Simulation summary

PF₂O on the (0001) surface of cobalt
functional: rev-vdW-DF2
remark: this method missed its lab check
formation energy (against H2O(g), PH3(g), HF(g) and H2(g)): -2.79 eV

wurtzite AlN doped with Ge (12.5% of cation sites), charge-compensated by cation vacancies (4.17% of cation sites), 0 GPa, one Al₄₀Ge₆N₄₈ quasirandom supercell, lowest of the unconstrained ferroelectric switching paths found, 48 formula units
functional: r2SCAN
remark: not checked against measurements
switching barrier: 80.5 meV per formula unit

bare Cu(111), reaction RuCp2 → C10H9Ru* + H* (by C-H scission; RuCp2 = bis(cyclopentadienyl)ruthenium) at a full inhibitor layer of ethanol (bound by EtOH → C2H5O* + ½ H2; 4.7 per nm²), less one molecule per cell,, 1.48 nm² cell
functional: r2SCAN+rVV10
remark: an unconfirmed saddle; the inhibitors move aside, over an unknown barrier
Bader charge of the reacting C atom at the transition state: -0.32 e
Bader charge of the reacting H atom at the transition state: -0.04 e

4H-SiC:Sb (P63mc, [Sb] = 3.0×10²¹ cm⁻³, 6.25% of C sites), charge-neutral periodic doping, hexagonal site bonded to 4 silicon atoms, cell fixed to the undoped r2SCAN lattice, dopant site symmetry 3m, no spin-orbit interaction
functional: TASK on r2SCAN geometries
remark: not checked against measurements; another form is close in energy, and other methods may prefer it; the valence band edge is ill-defined
theoretical mean energy of the lowest majority-spin impurity band in the gap (above the valence band edge): 0.19 eV
theoretical bottom of the lowest majority-spin impurity band in the gap (above the valence band edge): -0.24 eV
theoretical top of the lowest majority-spin impurity band in the gap (above the valence band edge): 0.98 eV
filling of the lowest majority-spin impurity band in the gap: 100 %
share on Sb of the lowest majority-spin impurity band in the gap: 35 %
share on Sb's neighbors of the lowest majority-spin impurity band in the gap: 16 %

4H-SiC (P63mc) with B on 1.56% of the C sites (7.6×10²⁰ cm⁻³), periodic array of neutral dopants, site beside 4 Si (quasi-cubic), at the undoped r2SCAN lattice, site symmetry 3m, no spin-orbit coupling
functional: TASK on r2SCAN geometries
remark: not checked against measurements; another form is close in energy, and other methods may prefer it; its carriers are neither clearly free nor bound
shift on doping of the lowest level into which the conduction band edge splits (minority spin): 0.022 eV
spectral weight of the lowest level into which the conduction band edge splits (minority spin): 65 %
shift on doping of the second-lowest level into which the conduction band edge splits (minority spin): 0.095 eV
spectral weight of the second-lowest level into which the conduction band edge splits (minority spin): 32 %

reaction Ru(dmpd)2* → Ru(CH3C(CH2)CHC(CH2)CH2)(dmpd)* + H* on Ru(10-15), dmpd: 2,4-dimethylpentadienyl
functional: rev-vdW-DF2
remark: this method missed its lab check
activation barrier from the adsorbed reactant: 0.67 eV
energy of the transition state relative to the gas-phase reactant: -4.01 eV

bare Mo(110), C atom (in C2H6Al; bonded to 3 H and Al, and to Mo of the surface) of the adsorbed product of the step AlMe3 → AlMe2* + Me*, coverage 0.89 per nm²
functional: r2SCAN+rVV10
remark: the product may have lower forms
shortest bond length C-H: 1.09 Å
longest bond length C-H: 1.12 Å
bond length C-Al: 2.10 Å
bond length C-Mo (to the surface): 2.40 Å
height above the adsorbate-free surface's top heavy atom: 2.6 Å

calcium- and silicon-codoped wurtzite AlN, with 8.33% and 8.33% of cation sites occupied, respectively, (0001) film, biaxial strain ε = +2%, one quasi-random cation arrangement in an Al₄₀Ca₄Si₄N₄₈ cell
functional: r2SCAN+rVV10
effective coordination number of Al: 3.9
mean bond length of Al: 1.909 Å
effective coordination number of Ca: 4.0
mean bond length of Ca: 2.243 Å
effective coordination number of Si: 3.9
mean bond length of Si: 1.798 Å

CH₂C(a) → CH₂(a) + C(a), CoSi(100), Co/Si termination
functional: r2SCAN+rVV10//rev-vdW-DF2
remark: the same calculation in rev-vdW-DF2 missed its lab check; the slab's lower magnetic state isn't used
activation barrier from the adsorbed reactant: 1.91 eV

amorphous HfO₂ with 6.7×10¹⁴ OH/cm², reaction O-H* + Hf(NMe2)4 → O-Hf(NMe2)3* + HNMe2 (Hf(NMe2)4 = tetrakis(dimethylamido)hafnium) at a full inhibitor layer of acetylacetone (enol) (bound by Hacac + OH* → C5H7O2* + H2O; 3.3 per nm²), 1.19 nm² slab cell, gas phase at 10 Pa
functional: transition-state theory on rev-vdW-DF2//r2SCAN+rVV10
remark: not checked against measurements; a surface atom is drawn up, over an unknown barrier; from a constrained structure, not a true saddle; one patch of a glass that a learned potential made; the top may be a constrained point on the way into the layer; the true top may be higher; with estimated vibrations
log10 of the net rate per site in s⁻¹, ignoring competing reactions (150 °C): -24.6
log10 of the net rate per site in s⁻¹, ignoring competing reactions (250 °C): -20.9
log10 of the net rate per site in s⁻¹, ignoring competing reactions (350 °C): -18.4

gaseous Te(CF3)2, name: bis(trifluoromethyl)tellurium
functional: PBE0-D3(BJ)//ωB97X-D3(BJ)
remark: not checked against measurements
vertical ionization energy: 9.56 eV
adiabatic ionization energy: 9.24 eV
vertical electron affinity: 0.36 eV
adiabatic electron affinity: 1.23 eV
anion vertical detachment energy: 3.06 eV

two-atom system of uncharged Ca and Bi in free space, spin treatment: unrestricted, state: lowest found
functional: scalar-relativistic r2SCAN
expectation value of S² (0.3 Å apart): 0.75
expectation value of S² (0.35 Å apart): 0.76
expectation value of S² (0.4 Å apart): 0.76
expectation value of S² (0.45 Å apart): 0.76
expectation value of S² (0.5 Å apart): 0.76
expectation value of S² (0.6 Å apart): 0.77